Computed values

According to PBEsol, the band of the antisymmetric Si-C stretch of CH3 bonded to Si (mixed with the motion of the slab's own bonds; rock of CH3 bonded to Si; 2 modes per cell) at the reacting site before the step O-SiMe3* + AlMe3 → O-AlMe2* + SiMe4 (earlier: SiMe3(NMe2) binds at O-H and loses NMe2 as HNMe2) on α-cristobalite SiO2(101) with 4.9 single silanols per nm² (1.6 nm² cell) has a mean bond length ⟨r⟩ of the stretching bonds of 1.864 angstrom.